Mg3In2Ge3 (Pnma, orthorhombic) was studied in DFT-PBEsol, where its density equals 4.87 g/cm³ and its states at Fermi level equals 0.26 per eV per atom.